Calculated properties

CuAl2-type Ta2Ni
functional: revPBE
remark: doubtful: it includes the strain energy of another functional's geometry
ΔHf: -0.23 eV/atom

Li2InAlS4 (No. 82)
functional: DFT (PBEsol)
ΔHf: -1.12 eV/atom

KLaSn2O6 (No. 123)
functional: MACE-MPA-0 (machine-learned potential)
ΔHf: -2.27 eV/atom

MgSiO3 (No. 155)
functional: DFT (r2SCAN)
ΔHf: -2.90 eV/atom
experiment: MgSiO3 (enstatite, Pbca): formation enthalpy = -1550 kJ/mol (298 K)